Calculated properties

| formula | case | theory | remark | result |
|---|---|---|---|---|
| aqueous cleavage of the Ga-N bond of [Ga(OH)3-NH2]⁻ (a cluster model of GaN in an alkali) by water | microsolvated by 3 additional waters, hydrolysis in pure water | r2SCAN-D4/SMD//B3LYP-D4 | this method missed its lab check; includes the metal's uptake of water; the metal may hold too few waters | G(reactant complex) − G(separated reactants) at 25 °C -45.9 kJ mol⁻¹; ΔG‡ (Ga–N cleavage, 25 °C, vs. separated reactants) -36.4 kJ mol⁻¹; ΔG(separated reactants → product complex) at 25 °C -50.4 kJ mol⁻¹ |
| reaction in which HCl cleaves the Zr–N bond of Zr(OH)3-NH2, a model fragment of an oxidised zirconium nitride surface, in an aqueous medium | with 3 extra waters treated explicitly, 1 mol L⁻¹ preassembled etchant, metal first coordinates the incoming group | ωB97M-V/C-PCM//B3LYP-D4 | this method missed its lab check; includes the metal's uptake of water; the metal may hold too few waters | G(reactant complex) − G(separated reactants) at 25 °C -180.4 kJ mol⁻¹; Gibbs free energy of the first transition state (Zr-Cl bond formation) relative to the separated reactants at 25 °C -145.1 kJ mol⁻¹; G(intermediate) − G(separated reactants) at 25 °C (bond intact, new non-aqua ligand on the metal) -183.2 kJ mol⁻¹; relative free energy of TS2 at 25 °C (Zr-N cleavage, separated reactants taken as zero) -113.9 kJ mol⁻¹; ΔG(separated reactants → product complex) at 25 °C -179.5 kJ mol⁻¹ |
| the aqueous cleavage of the Si-N bond of Si(OH)3-NH2 (a cluster model of silicon nitride) by HF2⁻ with NH4⁺ | 3 further explicit waters, etchant at 1 mol/L, its parts already together, associative path | ωB97M-V/SMD//B3LYP-D4 | this method missed its lab check | G(reactant complex) − G(separated reactants) at 25 °C 5.3 kJ mol⁻¹; Gibbs free energy of the first transition state (Si-F bond formation) relative to the separated reactants at 25 °C 20.4 kJ mol⁻¹; free energy of the adduct intermediate relative to the isolated reactants at 25 °C -33.9 kJ mol⁻¹; relative free energy of TS2 at 25 °C (Si-N cleavage, separated reactants taken as zero) -16.8 kJ mol⁻¹; ΔG(separated reactants → product complex) at 25 °C -40.8 kJ mol⁻¹ |
| wet-etch step in which HF in water breaks the Ge-S bond of the GeS2 cluster model GeH2(OH)-SGeH3 | 3 extra explicit H2O, [etchant] = 1 M, associative pathway | PBE0-D3(BJ)/SMD//B3LYP-D4 | this method missed its lab check | G(reactant complex) − G(separated reactants) at 25 °C 17.2 kJ mol⁻¹; Gibbs free energy of the first transition state (Ge-F bond formation and 2 H transfers) relative to the separated reactants at 25 °C 52.7 kJ mol⁻¹; free energy of the adduct intermediate relative to the isolated reactants at 25 °C 52.1 kJ mol⁻¹; free energy of the second transition state (Ge–S bond breaking and hydrogen transfer) with respect to the isolated reactants at 25 °C 67.1 kJ mol⁻¹; ΔG(separated reactants → product complex) at 25 °C 40.9 kJ mol⁻¹ |
| aqueous-phase scission of the silicon–germanium bond in SiH(GeH3)F-GeH3 (a molecular model for SiGe) by the F⁻ ion | 3 extra explicit H2O, [etchant] = 1 M, associative pathway | ωB97M-V/SMD//B3LYP-D4 | this method missed its lab check | G(reactant complex) − G(separated reactants) at 25 °C 30.7 kJ mol⁻¹; ΔG of the first intermediate (adduct) vs. separated reactants at 25 °C 1.4 kJ mol⁻¹; relative free energy of TS2 at 25 °C (Si-Ge cleavage, separated reactants taken as zero) 36.7 kJ mol⁻¹; relative Gibbs energy ΔG of INT2 (bond cleaved, incoming group bound to the central atom, 25 °C, separated reactants as zero) 30.0 kJ mol⁻¹; free-energy change for forming the third intermediate (cleaved bond, new group at the reaction centre) from the separated reactants at 25 °C 32.9 kJ mol⁻¹; fourth transition-state free energy with respect to infinitely separated reactants (hydrogen transfer, 25 °C) 34.8 kJ mol⁻¹ |
| aqueous cleavage of the Ga-O bond of [Ga(OH)3-OSi(OH)3]⁻ (a cluster model of a silicate of Ga) by acid hydrolysis with H3O⁺ | 3 extra explicit H2O, [etchant] = 1 M, hydrolysis pathway | PBE0-D3(BJ)/SMD//B3LYP-D4 | this method missed its lab check; includes the metal's uptake of water; the metal may hold too few waters; forms with a further bridge, which can be much lower, were left out | G(reactant complex) − G(separated reactants) at 25 °C -31.6 kJ mol⁻¹; ΔG‡ (Ga–O cleavage, 25 °C, vs. separated reactants) 4.7 kJ mol⁻¹; ΔG(separated reactants → product complex) at 25 °C -15.2 kJ mol⁻¹ |
| aqueous cleavage of the Hf-O bond of Hf(OH)3-OZr(OH)3 (a cluster model of doped or mixed HfO2) by HF | 3 additional explicit waters, etchant concentration 1 mol/L, via initial coordination of the entering group to the metal | ωB97M-V/SMD//B3LYP-D4 | this method missed its lab check; includes the metal's uptake of water; the metal may hold too few waters; forms with a further bridge, which can be much lower, were left out | G(reactant complex) − G(separated reactants) at 25 °C -79.4 kJ mol⁻¹; Gibbs free energy of the first transition state (Hf-F bond formation) relative to the separated reactants at 25 °C -60.7 kJ mol⁻¹; G(intermediate) − G(separated reactants) at 25 °C (bond intact, new non-aqua ligand on the metal) -140.1 kJ mol⁻¹; relative free energy of TS2 at 25 °C (Hf-O cleavage, separated reactants taken as zero) -61.7 kJ mol⁻¹; ΔG(separated reactants → product complex) at 25 °C -92.3 kJ mol⁻¹ |
| aqueous cleavage of the Si-O bond of Si(OH)3-OSiH3 (a cluster model of SiO2) by water (helped by acetic acid) | 3 extra explicit H2O, [etchant] = 1 M, associative pathway | ωB97M-V/SMD//B3LYP-D4 | this method missed its lab check | G(reactant complex) − G(separated reactants) at 25 °C 10.2 kJ mol⁻¹; Gibbs free energy of the first transition state (Si-O bond formation) relative to the separated reactants at 25 °C 58.4 kJ mol⁻¹; ΔG of the first intermediate (adduct) vs. separated reactants at 25 °C 55.6 kJ mol⁻¹; relative Gibbs energy of TS2 (hydrogen transfer, 25 °C, separated reactants as zero) 78.3 kJ mol⁻¹; relative Gibbs energy of the adduct INT2 (25 °C, separated reactants as zero) 77.4 kJ mol⁻¹; Int3 adduct free energy vs. free reactants (25 °C) 69.4 kJ mol⁻¹ |
| aqueous-phase scission of the germanium–silicon bond in GeH(SiH3)2-SiH3 (a molecular model for SiGe) by the F⁻ ion | 3 more waters included explicitly, 1 mol dm⁻³ etchant, proceeds directly with no adduct | r2SCAN-D4/SMD//B3LYP-D4 | this method missed its lab check | G(reactant complex) − G(separated reactants) at 25 °C 34.8 kJ mol⁻¹; Gibbs energy of the first transition state relative to the separated reactants (Ge-F forms, Ge-O forms and Ge-Si breaks, 25 °C) 180.3 kJ/mol; G(intermediate) − G(separated reactants) at 25 °C (bond broken, new group on the center) 177.2 kJ mol⁻¹; relative Gibbs energy of TS2 (hydrogen transfer, 25 °C, separated reactants as zero) 168.9 kJ mol⁻¹; ΔG(separated reactants → product complex) at 25 °C 67.1 kJ mol⁻¹ |
| aqueous cleavage of the Ge-S bond of Ge(OH)3-SGeH3 (a cluster model of sulfur-passivated germanium) by OH⁻ | 3 extra explicit H2O, [etchant] = 1 M, associative pathway | ωB97M-V/SMD//B3LYP-D4 | this method missed its lab check | G(reactant complex) − G(separated reactants) at 25 °C -11.0 kJ mol⁻¹; Gibbs free energy of the first transition state (Ge-O bond formation) relative to the separated reactants at 25 °C 31.5 kJ mol⁻¹; free energy of the adduct intermediate relative to the isolated reactants at 25 °C -6.9 kJ mol⁻¹; relative free energy of TS2 at 25 °C (Ge-S cleavage, separated reactants taken as zero) 1.9 kJ mol⁻¹; ΔG(separated reactants → product complex) at 25 °C -22.3 kJ mol⁻¹ |
| aqueous-phase Si–F bond scission in Si(OH)2F-F by water (aided by HF) | 3 extra explicit H2O, [etchant] = 1 M, associative pathway | ωB97M-V/SMD//B3LYP-D4 | this method missed its lab check | G(reactant complex) − G(separated reactants) at 25 °C 15.3 kJ mol⁻¹; first transition-state free energy with respect to infinitely separated reactants (silicon–oxygen bond formation and hydrogen transfer, 25 °C) 32.9 kJ mol⁻¹; free energy of the adduct intermediate relative to the isolated reactants at 25 °C 25.0 kJ mol⁻¹; ΔG(TS2, Si–F cleavage + 4 H transfers) vs. separated reactants at 25 °C 57.2 kJ mol⁻¹; ΔG(separated reactants → product complex) at 25 °C 38.2 kJ mol⁻¹ |
| aqueous cleavage of the P-O bond of [P(O)(OH)2-OP(O)2(OH)]⁻ by water | extra explicit H2O: 3, medium: pure water, mechanism: direct with no adduct | ωB97M-V/C-PCM//B3LYP-D4 | this method missed its lab check | G(reactant complex) − G(separated reactants) at 25 °C -18.2 kJ mol⁻¹; Gibbs energy of the transition state relative to the separated reactants (P-O forms and P-O breaks, 25 °C) 112.2 kJ/mol; ΔG(separated reactants → product complex) at 25 °C -41.1 kJ mol⁻¹ |
| the aqueous cleavage of the Ge-S bond of Ge(OH)3-SGeH3 (a cluster model of sulfur-passivated germanium) by HF | 3 further explicit waters, etchant at 1 mol/L, associative path | ωB97M-V/C-PCM//B3LYP-D4 | this method missed its lab check | G(reactant complex) − G(separated reactants) at 25 °C 34.8 kJ mol⁻¹; Gibbs free energy of the first transition state (Ge-F bond formation) relative to the separated reactants at 25 °C 71.7 kJ mol⁻¹; free energy of the adduct intermediate relative to the isolated reactants at 25 °C 7.8 kJ mol⁻¹; ΔG(TS2, Ge–S cleavage + 2 H transfers) vs. separated reactants at 25 °C 72.1 kJ mol⁻¹; ΔG(separated reactants → product complex) at 25 °C 34.1 kJ mol⁻¹ |
| the aqueous cleavage of the Ge-H bond of GeH(GeH3)2-H (a cluster model of germanium) by OH⁻ | 3 further explicit waters, etchant at 1 mol/L, direct path with no adduct | ωB97M-V/C-PCM//B3LYP-D4 | this method missed its lab check | G(reactant complex) − G(separated reactants) at 25 °C 45.9 kJ mol⁻¹; G(intermediate) − G(separated reactants) at 25 °C (bond broken, new group on the center) 121.4 kJ mol⁻¹; relative Gibbs energy of TS2 (hydrogen transfer, 25 °C, separated reactants as zero) 119.7 kJ mol⁻¹; ΔG(separated reactants → product complex) at 25 °C 20.0 kJ mol⁻¹ |
| aqueous-phase Si–Cl hydrolysis of Si(OH)3-Cl by H2O | associative pathway in pure water, 3 extra explicit H2O | r2SCAN-D4/SMD//B3LYP-D4 | this method missed its lab check | G(reactant complex) − G(separated reactants) at 25 °C 0.4 kJ mol⁻¹; Gibbs free energy of the first transition state (Si-O bond formation) relative to the separated reactants at 25 °C 38.2 kJ mol⁻¹; free energy of the adduct intermediate relative to the isolated reactants at 25 °C 13.1 kJ mol⁻¹; relative free energy of TS2 at 25 °C (Si-Cl cleavage, separated reactants taken as zero) 13.8 kJ mol⁻¹; ΔG(separated reactants → product complex) at 25 °C -32.6 kJ mol⁻¹ |
| cleavage of the Ge–Si bond by aqueous OH⁻ in the GeH3-SiH3 cluster model of SiGe | 3 more waters included explicitly, 1 mol dm⁻³ etchant, proceeds directly with no adduct | ωB97M-V/SMD//B3LYP-D4 | this method missed its lab check | G(reactant complex) − G(separated reactants) at 25 °C 30.9 kJ mol⁻¹; ΔG(TS1) vs. separated reactants (Ge-O forms, Ge-Si breaks, 25 °C) 112.9 kJ mol⁻¹; G(intermediate) − G(separated reactants) at 25 °C (bond broken, new group on the center) 98.6 kJ mol⁻¹; relative Gibbs energy of TS2 (hydrogen transfer, 25 °C, separated reactants as zero) 109.7 kJ mol⁻¹; ΔG(separated reactants → product complex) at 25 °C 17.0 kJ mol⁻¹ |
| cleavage of the In–P bond by aqueous HF2⁻ in the In(OH)2(H2O)-PH2 cluster model of InP | 3 additional explicit waters, etchant concentration 1 mol/L, via initial coordination of the entering group to the metal | PBE0-D3(BJ)/SMD//B3LYP-D4 | this method missed its lab check; includes the metal's uptake of water; the metal may hold too few waters | G(reactant complex) − G(separated reactants) at 25 °C -16.8 kJ mol⁻¹; Gibbs free energy of the first transition state (In-F bond formation) relative to the separated reactants at 25 °C 4.2 kJ mol⁻¹; free-energy difference at 25 °C (first intermediate, with the bond intact and a non-water entering group attached to the metal, minus separated reactants) -26.4 kJ mol⁻¹; relative Gibbs energy of TS2 (hydrogen transfer, 25 °C, separated reactants as zero) 41.8 kJ mol⁻¹; relative Gibbs energy ΔG of INT2 (bond uncleaved, incoming non-water group bound to the metal, 25 °C, separated reactants as zero) 20.0 kJ mol⁻¹; Gibbs free energy of TS3 (In-P bond cleavage) relative to the separated reactants at 25 °C 29.0 kJ mol⁻¹ |
| aqueous-phase Si–Cl bond scission in SiH3-Cl by water (aided by HF) | 3 extra explicit H2O, [etchant] = 1 M, associative pathway | r2SCAN-D4/SMD//B3LYP-D4 | this method missed its lab check | G(reactant complex) − G(separated reactants) at 25 °C 21.4 kJ mol⁻¹; free energy of the adduct intermediate relative to the isolated reactants at 25 °C 22.9 kJ mol⁻¹; ΔG(TS2, Si–Cl cleavage + 4 H transfers) vs. separated reactants at 25 °C 22.9 kJ mol⁻¹; ΔG(separated reactants → product complex) at 25 °C -5.9 kJ mol⁻¹ |
| aqueous cleavage of the Si-O bond of Si(OH)3-OCH3 (a cluster model of deposited SiO2) by water | associative pathway in pure water, 3 extra explicit H2O | r2SCAN-D4/SMD//B3LYP-D4 | this method missed its lab check | G(reactant complex) − G(separated reactants) at 25 °C 2.4 kJ mol⁻¹; Gibbs free energy of the first transition state (Si-O bond formation) relative to the separated reactants at 25 °C 53.7 kJ mol⁻¹; ΔG of the first intermediate (adduct) vs. separated reactants at 25 °C 51.5 kJ mol⁻¹; Gibbs free energy change from the isolated reactants to the second transition state (involving 3 H transfers) at 25 °C 74.1 kJ mol⁻¹; relative Gibbs energy of the adduct INT2 (25 °C, separated reactants as zero) 48.1 kJ mol⁻¹; Gibbs free energy of TS3 (Si-O bond cleavage) relative to the separated reactants at 25 °C 53.2 kJ mol⁻¹ |
| aqueous oxidation of the Si-C bond of Si(OH)3-CH3 (a cluster model of a low-k organosilicate) by HO2⁻ | explicit solvation by 3 extra waters, 1 molar etchant, oxidation in more than one elementary step | ωB97M-V/SMD//B3LYP-D4 | this method missed its lab check | G(reactant complex) − G(separated reactants) at 25 °C -8.4 kJ mol⁻¹; Gibbs free energy of the first transition state (Si-O bond formation) relative to the separated reactants at 25 °C 30.9 kJ mol⁻¹; free energy of the adduct intermediate relative to the isolated reactants at 25 °C 26.9 kJ mol⁻¹; ΔG(separated reactants → product complex) at 25 °C -332.8 kJ mol⁻¹ |
| Si-Si oxidation in SiH2(SiH3)-SiH3 (Si cluster model) by aqueous H2O2 + HF | 3 additional explicit water molecules, 1 M preassociated etchant, single-step oxidation | r2SCAN-D4/SMD//B3LYP-D4 | this method missed its lab check | G(reactant complex) − G(separated reactants) at 25 °C 29.2 kJ mol⁻¹; Gibbs energy of the transition state relative to the separated reactants (2 Si-O bonds form, Si-Si breaks, O-O breaks and 2 H transfers, 25 °C) 80.7 kJ/mol; ΔG(separated reactants → product complex) at 25 °C -455.2 kJ mol⁻¹ |
| wet-etch step in which aqueous F⁻ breaks the Ge-H bond of the germanium model cluster GeH(GeH3)2-H | 1 further explicit water, etchant at 1 mol/L, direct path with no adduct | LC-ωPBE-D3(BJ)/SMD//B3LYP-D4 | this method missed its lab check; with so few waters the separated reactants lie too high, so the etchant seems too reactive | G(reactant complex) − G(separated reactants) at 25 °C 25.7 kJ mol⁻¹; Gibbs energy of activation Δ‡G from separated reactants (germanium–fluorine bond formation, germanium–hydrogen bond cleavage and hydrogen transfer, T = 25 °C) 159.0 kJ mol⁻¹; ΔG(separated reactants → product complex) at 25 °C 41.1 kJ mol⁻¹ |
| Ge-Ge bond cleavage in Ge(GeH3)(OH)2-GeH3 (a cluster model of germanium) by NH2O⁻ in aqueous solution | 3 extra explicit H2O, [etchant] = 1 M, associative pathway | ωB97M-V/SMD//B3LYP-D4 | this method missed its lab check | G(reactant complex) − G(separated reactants) at 25 °C -2.0 kJ mol⁻¹; ΔG of the first intermediate (adduct) vs. separated reactants at 25 °C 8.7 kJ mol⁻¹; ΔG(TS2, Ge–Ge cleavage) vs. separated reactants at 25 °C 48.7 kJ mol⁻¹; relative Gibbs energy ΔG of INT2 (bond cleaved, incoming group bound to the central atom, 25 °C, separated reactants as zero) 39.4 kJ mol⁻¹; Gibbs free energy of TS3 (H transfer) relative to the separated reactants at 25 °C 69.9 kJ mol⁻¹; ΔG(separated reactants → product complex) at 25 °C -3.5 kJ mol⁻¹ |
| cleavage of the Ge–O bond in Ge(OH)3-OH by aqueous HF2⁻ | 3 extra explicit H2O, [etchant] = 1 M, associative pathway | LC-ωPBE-D3(BJ)/SMD//B3LYP-D4 | this method missed its lab check | G(reactant complex) − G(separated reactants) at 25 °C 14.6 kJ mol⁻¹; Gibbs free energy of the first transition state (Ge-F bond formation) relative to the separated reactants at 25 °C 34.4 kJ mol⁻¹; ΔG of the first intermediate (adduct) vs. separated reactants at 25 °C 16.4 kJ mol⁻¹; Gibbs free energy change from the isolated reactants to the second transition state (involving 2 H transfers) at 25 °C 25.6 kJ mol⁻¹; relative Gibbs energy of the adduct INT2 (25 °C, separated reactants as zero) 19.7 kJ mol⁻¹; Gibbs free energy of TS3 (Ge-O bond cleavage) relative to the separated reactants at 25 °C 32.2 kJ mol⁻¹ |
| cleavage of the Si–Si bond in the Si cluster model Si(OH)3-SiH3 by aqueous OH⁻ | 1 further explicit water, etchant at 1 mol/L, associative path | r2SCAN-D4/SMD//B3LYP-D4 | this method missed its lab check; with so few waters the separated reactants lie too high, so the etchant seems too reactive | G(reactant complex) − G(separated reactants) at 25 °C -37.1 kJ mol⁻¹; first transition-state free energy with respect to infinitely separated reactants (silicon–oxygen bond formation and hydrogen transfer, 25 °C) 11.1 kJ mol⁻¹; ΔG of the first intermediate (adduct) vs. separated reactants at 25 °C -16.5 kJ mol⁻¹; ΔG(TS2, Si–Si cleavage) vs. separated reactants at 25 °C -13.4 kJ mol⁻¹; relative Gibbs energy ΔG of INT2 (bond cleaved, incoming group bound to the central atom, 25 °C, separated reactants as zero) -55.9 kJ mol⁻¹; Gibbs free energy of TS3 (H transfer) relative to the separated reactants at 25 °C -48.2 kJ mol⁻¹ |
| cleavage of the Si–O bond by aqueous NH2O⁻ in the Si(OH)F2-OSiH3 cluster model of SiO2 | 3 extra explicit H2O, [etchant] = 1 M, associative pathway | DLPNO-CCSD(T)/CBS//B3LYP-D4 plus ωB97M-V/SMD solvation | this method missed its lab check | G(reactant complex) − G(separated reactants) at 25 °C -43.0 kJ mol⁻¹; Gibbs free energy of the first transition state (Si-O bond formation and 2 H transfers) relative to the separated reactants at 25 °C 11.3 kJ mol⁻¹; ΔG of the first intermediate (adduct) vs. separated reactants at 25 °C -59.7 kJ mol⁻¹; Gibbs energy of the Si–O bond-forming transition state (TS2) at 25 °C measured from the reactants at infinite separation -9.8 kJ mol⁻¹; relative Gibbs energy of the adduct INT2 (25 °C, separated reactants as zero) -21.0 kJ mol⁻¹; Gibbs free energy of TS3 (Si-O bond cleavage) relative to the separated reactants at 25 °C 17.5 kJ mol⁻¹ |
| cleavage of the Y–O bond of the yttrium silicate cluster model Y(OH)2(H2O)-OSi(OH)3 by OH⁻ in water | 3 extra explicit H2O, [etchant] = 1 M, hydrolysis pathway | ωB97M-V/C-PCM//B3LYP-D4 | this method missed its lab check; includes the metal's uptake of water; the metal may hold too few waters; forms with a further bridge, which can be much lower, were left out | G(reactant complex) − G(separated reactants) at 25 °C -108.1 kJ mol⁻¹; ΔG‡ (Y–O cleavage, 25 °C, vs. separated reactants) -64.5 kJ mol⁻¹; ΔG(separated reactants → product complex) at 25 °C -55.2 kJ mol⁻¹ |
| Si-H oxidation in SiH(GeH3)F-H (SiGe model cluster) by CH3COOOH(aq) | explicit solvation by 3 extra waters, 1 molar etchant, oxidation in more than one elementary step | LC-ωPBE-D3(BJ)/SMD//B3LYP-D4 | this method missed its lab check | G(reactant complex) − G(separated reactants) at 25 °C 22.2 kJ mol⁻¹; first transition-state free energy with respect to infinitely separated reactants (silicon–oxygen bond formation and hydrogen transfer, 25 °C) 35.4 kJ mol⁻¹; free energy of the adduct intermediate relative to the isolated reactants at 25 °C 37.3 kJ mol⁻¹; ΔG‡ of TS2 for H transfer with O–H formation, Si–H cleavage and O–O cleavage at 25 °C, measured from the separated reactants 104.6 kJ mol⁻¹; ΔG(separated reactants → product complex) at 25 °C -428.7 kJ mol⁻¹ |
| aqueous HF etch step on SiN_x (cage cluster Si4(NH)6, Si-N bond broken at corner SiF-NH, other corners H-passivated) | 3 extra explicit H2O, [etchant] = 1 M, associative pathway | r2SCAN-D4/SMD//B3LYP-D4 | this method missed its lab check | G(reactant complex) − G(separated reactants) at 25 °C 11.7 kJ mol⁻¹; Gibbs free energy of the first transition state (Si-F bond formation) relative to the separated reactants at 25 °C 30.5 kJ mol⁻¹; ΔG of the first intermediate (adduct) vs. separated reactants at 25 °C -51.3 kJ mol⁻¹; relative Gibbs energy of the adduct INT2 (25 °C, separated reactants as zero) -47.2 kJ mol⁻¹; ΔG(separated reactants → product complex) at 25 °C -126.3 kJ mol⁻¹ |
| the aqueous oxidation of the Si-Si bond of Si(SiH3)(SnH3)(OH)-SiH3 (a cluster model of SiGeSn) by HO2⁻ | 3 further explicit waters, etchant at 1 mol/L, multistep oxidation | r2SCAN-D4/SMD//B3LYP-D4 | this method missed its lab check | G(reactant complex) − G(separated reactants) at 25 °C -22.0 kJ mol⁻¹; Gibbs free energy of the first transition state (Si-O bond formation) relative to the separated reactants at 25 °C 21.3 kJ mol⁻¹; Gibbs free energy of the intermediate (bond intact) relative to the separated reactants at 25 °C 4.1 kJ mol⁻¹; ΔG(isolated reactants → TS2) at 25 °C (Si-O formation, Si-Si and O-O cleavage and 3 H transfers in TS2) -1.0 kJ mol⁻¹; ΔG(separated reactants → product complex) at 25 °C -518.3 kJ mol⁻¹ |
| aqueous-phase rupture of the Si–O linkage in Si(OH)2F-OSiH3, a cluster mimicking SiO2, by HF2⁻ in the presence of NH4⁺ | 3 additional explicit water molecules, 1 M preassociated etchant, associative pathway | LC-ωPBE-D3(BJ)/SMD//B3LYP-D4 | this method missed its lab check | G(reactant complex) − G(separated reactants) at 25 °C 8.3 kJ mol⁻¹; first transition-state free energy with respect to infinitely separated reactants (silicon–fluorine bond formation and hydrogen transfer, 25 °C) 35.4 kJ mol⁻¹; free energy of the adduct intermediate relative to the isolated reactants at 25 °C 17.3 kJ mol⁻¹; free energy of the second transition state (Si–O bond breaking and hydrogen transfer) with respect to the isolated reactants at 25 °C 47.4 kJ mol⁻¹; ΔG(separated reactants → product complex) at 25 °C 4.6 kJ mol⁻¹ |
| aqueous Si-Ge oxidation by CH3CO3H (SiGe cluster model: SiH(GeH3)F-GeH3) | explicit solvation by 3 extra waters, 1 molar etchant, oxidation in more than one elementary step | ωB97M-V/C-PCM//B3LYP-D4 | this method missed its lab check | G(reactant complex) − G(separated reactants) at 25 °C 26.0 kJ mol⁻¹; free energy of the adduct intermediate relative to the isolated reactants at 25 °C 48.8 kJ mol⁻¹; Gibbs energy of the second transition state relative to the separated reactants (Ge-O forms, Si-Ge breaks, O-O breaks and 2 H transfers, 25 °C) 89.4 kJ/mol; ΔG(separated reactants → product complex) at 25 °C -429.0 kJ mol⁻¹ |